DFT results

LiInPtSn [F4̄3m]; PBEsol; volume: 17.8 Å3/atom